Simulation summary

r2SCAN with HSE06 band edges run on Nb3Ti/amorphous HfO2 stack (remark: a learned potential made the glass; doubtful) finished: Schottky barrier Φp = 4.103 eV
r2SCAN with HSE06 band edges run on largely disordered La3Ru/amorphous HfSiO4 stack, with 7 O/nm² at the interface (remark: a learned potential made the glass; doubtful) finished: Schottky barrier Φp = 5.097 eV